First-principles data

Formula	Space group	System	Theory	Result
2H-AlCuO$_{2}$	-	-	GGA-PBEsol	calculated band gap E$_{g}$ 1.96 eV
OsRuRh8	P2/m	-3% biaxial strain in the (100) plane, other dimensions held	PET-OMAD-S (machine-learned potential)	E$_{strain}$ 61.72 meV/atom; direction-averaged in-plane stress σ$_{ip}$ (positive for tension) -27.21 GPa
CaH$_{6}$Ti	#148	-	DFT-LDA	lowest q = 0 optical phonon frequency ν$_{opt}$ (minus sign if imaginary) -1323 cm^-1
CdFO$_{2}$Sb	#11	-	HSE06+D3	calculated band gap E$_{g}$ 3.09 eV
PdPtSSe$_{3}$	#2	P-1 order with 42% unlike pairs	r²SCAN+D3(BJ)	mean atomic volume 21.6 A^3/atom
NaRuS$_{2}$	#164	-	PET-OMat-S (machine-learned potential)	bulk modulus K 62 GPa
MgOS	#44	-	DSH	calculated band gap E$_{g}$ 2.81 eV
ordered Mg$_{0.5}$Zn$_{0.5}$O	#12	-1.5% biaxial strain in the (001) plane	GGA-PBEsol	mean atomic volume 9.4 A^3/atom